crystal  symmetry  system  method  remark  Hf-rich equilibrium activation enthalpy of diffusion via V_Hf, with its most stable site as the zero of energy [eV]  equilibrium activation energy for diffusion by the Hf vacancy mechanism, relative to its most stable site (B-rich limit) [eV]
HfB2  P6/mmm  dissolved W, rich limits set by the pure elements or spontaneous vacancies, ignoring other compounds  RPBE on r2SCAN geometries  the same calculation in r2SCAN missed its lab check; may not be converged with the cell's size; this route is in doubt  10.47  7.53